Crystal  Space group  System  Method  Result
Zr<sub>4</sub>Ti<sub>4</sub>CuAg<sub>3</sub>  Cm, #8  (010) in-plane biaxial strain of +1.5%  DFT (r2SCAN)  density of states N(E) averaged over approximately E<sub>F</sub> ± 0.4 eV 0.781 states/eV per atom; strain energy 3.609 meV atom⁻¹; mean in-plane stress σ<sub>∥</sub> (positive = tensile) 2.079 GPa
Sc4PSeS2  Imma  Imma order with 62% unlike pairs  DFT (r2SCAN)  density of states N(E) averaged over approximately E<sub>F</sub> ± 0.4 eV 0.460 states/eV per atom; energy per atom referenced to the P2/m atomic arrangement 15.00 meV atom⁻¹